DFT results

amorphous InGaZnO4, O atom (bonded to 2 Ga and 2 Zn; 2.80 Å from the defect) at an O vacancy (charge +2; the missing O was bonded to 2 Ga and 1 Zn; nearest metals Ga at 2.3 Å, Zn at 2.4 Å, Ga at 2.4 Å, Ga at 3.1 Å and In at 3.5 Å)
functional: r2SCAN meta-GGA
remark: not checked against measurements; a learned potential made the glass; without the cell's charged background, about 0.2 eV higher per unit of positive charge; with the core hole its sign may differ
initial-state O 1s binding-energy shift (relative to its element's mean in the defect-free film): 1.06 eV
initial-state O 1s binding-energy shift (relative to the same atom without the defect): 0.46 eV